Within RPBE, rutile-type iridium oxide (remark: not checked against measurements) is found to have a Sharvin conductance per unit area through the (001) plane of 0.509 ×10¹⁵ S/m², a Sharvin conductance per unit area through the (100) plane of 0.667 ×10¹⁵ S/m², a Sharvin conductance per unit area through the (110) plane of 0.631 ×10¹⁵ S/m², a Sharvin conductance per unit area through the (101) plane of 0.562 ×10¹⁵ S/m², a Sharvin conductance per unit area through the (111) plane of 0.590 ×10¹⁵ S/m² and an orientation-averaged ballistic conductance per unit area of 0.609 ×10¹⁵ S/m².
The reaction HfCp(OMe)3 → C8H13HfO3* + H* (by C-H scission; HfCp(OMe)3 = (cyclopentadienyl)trimethoxohafnium) at a full inhibitor layer of acetic acid (bound by AcOH → C2H3O2* + ½ H2; 7.4 per nm²) on bare W(110) (1.48 nm² cell, gas at 10 Pa) was studied in transition-state theory on optB88-vdW//r2SCAN+rVV10 (remark: not checked against measurements; the inhibitors move aside, over an unknown barrier; with estimated vibrations), where its Arrhenius activation energy of the reaction from the adsorbed state at 250 °C equals 2.70 eV, its log10[k(250 °C)/s⁻¹] for the adsorbed precursor state reacting equals -19.0, its log10 of the back-reaction rate constant in s⁻¹ at 250 °C equals 9.3 and its decadic logarithm of the reaction probability per incident molecule at 250 °C equals -31.6.
P_In in bixbyite indium(III) oxide (space group Ia3̄) (C2-symmetric In site, charge +2, no free-carrier scattering, 1e20 defects/cm³) was studied in PBEsol (partly with r2SCAN force constants) + T-matrix and Boltzmann transport (remark: the same calculation in r2SCAN missed its lab check on dopants that give free carriers), where its average phonon-defect scattering rate at 0.5 THz due to the mass difference only equals 0.0089 ns⁻¹, its average phonon-defect scattering rate at 1 THz due to the mass difference only equals 0.13 ns⁻¹, its average phonon-defect scattering rate at 1.5 THz due to the mass difference only equals 0.63 ns⁻¹, its average phonon-defect scattering rate at 2 THz due to the mass difference only equals 1.9 ns⁻¹, its average phonon-defect scattering rate at 3 THz due to the mass difference only equals 8.8 ns⁻¹ and its average phonon-defect scattering rate at 4 THz due to the mass difference only equals 30 ns⁻¹.
Within rev-vdW-DF2//r2SCAN+rVV10, atomic O adsorbate on non-crystalline InGaZnO₄ with 6.9 OH per nm² (coverage 0.86 per nm²) (remark: not checked against measurements; one small patch, and a learned potential made the glass; the surface is metastable, as it has a lower form; a bond of the surface opens) is found to have an E_slab+ads − E_slab − E_ads,free of -2.62 eV and an E_ads (vs. ½ O₂) of 0.46 eV.
Within optB88-vdW//rev-vdW-DF2, the reaction Sc(N(CH3)2)2* → Sc(CH3NCH2)(N(CH3)2)* + H* on Al/Sc-terminated Al3Sc(111) (remark: the same calculation in rev-vdW-DF2 missed its lab check) is found to have an E_a from the adsorbed reactant of 0.86 eV.
w-Al₀.₈₃Sc₀.₁₇N:In with In at 2.08% of cation sites (stress-free, one quasi-random Al39Sc8InN48 cell) was studied in r2SCAN+rVV10, where its density equals 3.446 g/cm³, its ω_eff,⊥ of the polar phonons (⊥ c) equals 637 cm-1 and its effective IR-active phonon frequency for E ∥ c equals 554 cm-1.
Within PBEsol + Landauer transport, the C11b MoSi2(110) / 2 atomic planes of rock-salt TiN(001) / C11b MoSi2(110) junction (listed from the bottom up, matched at 6:12:6 surface cells, strained by up to 2.5%, each crystal's close-packed rows turned from the last one's by 3° then 3°) (remark: the same calculation in r2SCAN missed its lab check on sharp joins of pure metals; an idealized interface; sensitive to the cell, as the crystal has few channels) is found to have a resistance-area product of 7.67 fΩ m², a mean reflection coefficient for electrons of 47.6 % and a conductance per area from the Landauer formula of 0.06198 ×10¹⁵ S/m².
an isolated slab with 6 metal-atom layers built from bulk P21/c Hf₀.₅Zr₀.₅O₂ in the (100) orientation (Hf and Zr in alternate planes, in-plane lattice relaxed, with areas as cut, bare) was studied in r2SCAN+rVV10 (remark: the same calculation in HSE06 missed its lab check; the k-mesh can miss a band edge), where its ionisation potential from the bulk valence band maximum averaged over the two faces equals 7.84 eV.
a lone Ag ad-atom on Al(111) was studied in transition-state theory on RPBE with r2SCAN+rVV10's prefactor (remark: the same calculation in r2SCAN+rVV10 missed its lab check on barriers; only a scale, as the barrier is under 3 kT), where its rate constant k_hop(25 °C) per path, easiest direction equals 7.6e+10 s⁻¹, its rate constant k_hop(100 °C) per path, easiest direction equals 1.4e+11 s⁻¹, its rate constant k_hop(250 °C) per path, easiest direction equals 2.7e+11 s⁻¹ and its rate constant k_hop(400 °C) per path, easiest direction equals 3.9e+11 s⁻¹.
The reaction O-H* + Si(nPr)(OMe)3 → O-Si(OMe)3* + C3H8 (first ligand exchange) on amorphous SiO₂ with 4.1 OH/nm² (1.45 nm² cell) was studied in transition-state theory on rev-vdW-DF2//r2SCAN+rVV10 (remark: r2SCAN+rVV10 missed its lab check on barriers; one patch of a glass that a learned potential made), where its base-10 logarithm of the rate constant (s⁻¹) at 100 °C, with the adsorbed state as the initial state equals -15.0, its base-10 logarithm of the rate constant (s⁻¹) at 200 °C, with the adsorbed state as the initial state equals -9.2, its base-10 logarithm of the rate constant (s⁻¹) at 300 °C, with the adsorbed state as the initial state equals -5.3 and its base-10 logarithm of the rate constant (s⁻¹) at 400 °C, with the adsorbed state as the initial state equals -2.6.
Within LAK, InNZr₂ (space group P6₃/mmc) (r2SCAN structure) is found to have a Fermi velocity averaged over the Fermi surface of 5.30 ×10⁵ m/s.
An O atom (bonded to 3 Ga; 3.97 Å from the defect) at an O vacancy holding one H (charge -1; as H on metal; the missing O was bonded to 1 In and 3 Ga; nearest metals Ga at 1.5 Å, Ga at 2.1 Å, Ga at 2.1 Å, In at 2.3 Å and In at 3.5 Å) in amorphous In-Ga-O with In:Ga = 1:5 was studied in r2SCAN (remark: such values missed their lab check; a learned potential made the glass; metals trap two of the electrons, and in HSE06 such forms are almost never as stable as charge +1), where its ¹⁷O C_Q equals 5.46 MHz and its electric field gradient asymmetry parameter equals 0.17.
antipolar orthorhombic (Pbca) HfO2 with Ba on 6.25% of the cation sites and compensating vacancies on 3.12% of the O sites (stress-free, one quasi-random Hf30Ba2O62 cell) was studied in r2SCAN (remark: not checked against measurements), where its relative energy (polar Pca2_1 phase = 0) equals -24.2 meV per formula unit.
Within ωB97M-V/SMD//B3LYP-D4, aq. HO₂⁻ oxidation of GeH(SiH₃)F-SiH₃ (Ge-Si bond, cluster model for SiGe) (3 further explicit waters, etchant at 1 mol/L, multistep oxidation) (remark: this method missed its lab check) is found to have an electronic complexation energy (reactant complex minus separated reactants) of -38.7 kJ/mol, an E_el(INT1, adduct) − E_el(separated reactants) of -43.6 kJ/mol, an electronic energy of the second intermediate relative to the separated reactants (with the bond whole) of -59.2 kJ/mol, an electronic energy of the third transition state relative to the separated reactants (Ge-O forms, Ge-Si breaks, O-O breaks and H transfer) of -35.9 kJ/mol and an electronic energy change from the isolated reactants to the product complex of -532.9 kJ/mol.
Within r2SCAN+rVV10 on rescaled rev-vdW-DF2 geometries, a layer of atomic N on the Mo(110) surface (10.7 N atoms/nm²) (remark: the same calculation in rev-vdW-DF2 missed its lab check on pure metals) is found to have a mean adsorption energy per N atom (N taken from gaseous NH3 minus 3/2 H2, negative if exothermic) of -0.48 eV.
Within r2SCAN+rVV10, the reaction Ru(chd)(CO)3 → Ru(chd)(CO)3* (between the inhibitors; Ru(chd)(CO)3 = tricarbonyl(1,3-cyclohexadiene)ruthenium) at a full inhibitor layer of ethanol (bound by EtOH → C2H5O* + ½ H2; 5.7 per nm²), less one molecule per cell, on bare Ru(0001) (1.57 nm² cell) (remark: not checked against measurements; other bonds change too) is found to have an E(adsorbed products) − E(separated reactants) of -2.92 eV.
Within binary-encounter-Bethe (BEB) theory on Hartree-Fock orbitals with an ωB97M-V threshold, gaseous Al(NEt2)2 (name: bis(diethylamido)aluminium) (remark: not checked against measurements) is found to have an electron-impact total ionization cross section (TICS) at 8 eV of 0.310 Å², an electron-impact total ionization cross section (TICS) at 10 eV of 0.958 Å², an electron-impact total ionization cross section (TICS) at 12 eV of 1.89 Å², an electron-impact total ionization cross section (TICS) at 15 eV of 4.24 Å², an electron-impact total ionization cross section (TICS) at 20 eV of 10.4 Å² and an electron-impact total ionization cross section (TICS) at 30 eV of 19.6 Å².
interstitial H near the interface of Hf₀.₅Zr₀.₅O₂/SiO₂ on Si(001) (1.6 Å into the amorphous SiO2 from interface 1, the upper (001) face of Si against SiO2, bonded to 1 Si at charge +1, bonded to 1 Si at charge -1, Fermi level at the VBM of Si, against H2 molecules) was studied in HISS (remark: one site in one model; probably a metastable form; not checked against measurements), where its ΔE_f, charge state 0 equals 2.40 eV.
Within rev-vdW-DF2//r2SCAN+rVV10, the removal of one surface atom as TiO2(g) on initially clean TiN(100) with 8.4 nm⁻² of N replaced, each by 2 O (0.71 nm² cell) (remark: not checked against measurements; a rebuilt layer, which a real surface needn't reach; an upper bound) is found to have a lowest-energy removal cost among the sites examined, any ligands taken off the surface of 9.20 eV.
An N atom (bonded to 2 C and Sn) of intact adsorbed Sn(NMe2)4 on bare, unpassivated (110) NiAl (coverage 1.08 per nm²) was studied in PBEsol ΔSCF on r2SCAN+rVV10 geometries (remark: not checked against measurements; partly dissociated, with a bond stretched by over 18%; the hole is probably overscreened in this small cell; a charge-transfer final state, so the main line may lie higher), where its N 1s BE shift vs. N bonded to 2 C and Sn in Sn(NMe2)4(g) (WF of adsorbate-free surface added) equals -0.50 eV.
Within DD-RSH-CAM, Pt_In in zinc blende indium phosphide is found to have a Pt–P nearest-neighbour bond length for charge -2 of 2.34 angstrom and an off-center displacement of Pt (charge state -2) of 0.03 angstrom.
Within HSE06 (partly with r2SCAN force constants) + T-matrix and Boltzmann transport, Cuᵢ in zinc blende boron phosphide (charge +1, no free-carrier scattering, 1e20 defects/cm³) (remark: the same calculation in r2SCAN missed its lab check on dopants that give free carriers) is found to have a mean phonon-defect scattering rate at 1.5 THz (force-constant perturbation only) of 0.031 ns⁻¹, a mean phonon-defect scattering rate at 2 THz (force-constant perturbation only) of 0.10 ns⁻¹, a mean phonon-defect scattering rate at 3 THz (force-constant perturbation only) of 0.56 ns⁻¹, a mean phonon-defect scattering rate at 4 THz (force-constant perturbation only) of 2.0 ns⁻¹, a mean phonon-defect scattering rate at 6 THz (force-constant perturbation only) of 16 ns⁻¹ and a mean phonon-defect scattering rate at 8 THz (force-constant perturbation only) of 45 ns⁻¹.
one copper atom incorporated on the niobium sublattice of NbSi₂ at 1.2 Å below the silicon-terminated (101̄2) face was studied in rev-vdW-DF2, where its z(Cu) − z(top atoms of clean surface) equals -1.43 angstrom, its off-site relaxation distance of copper equals 0.32 angstrom, its distance between Cu and the closest Si atom equals 2.46 angstrom, its distance between Cu and the closest Nb atom equals 2.98 angstrom, its QTAIM charge of Cu equals -0.12 e and its largest host-lattice atomic displacement u_max equals 0.69 angstrom.
surface decomposition of C₂H₂* to CHC* + H* on the Si termination of CoSi₂(111) was studied in harmonic transition-state theory on rev-vdW-DF2 (remark: this method missed its lab check on barriers), where its log10 of the forward rate constant in s⁻¹ at 200 °C equals -3.6, its log10 of the forward rate constant in s⁻¹ at 300 °C equals -0.6, its log10 of the forward rate constant in s⁻¹ at 400 °C equals 1.5, its log10 of the reverse rate constant in s⁻¹ at 300 °C, per site at unit coverages equals 5.7 and its log10 of the probability of reaction per surface impingement from the gas at 300 °C equals 0.0.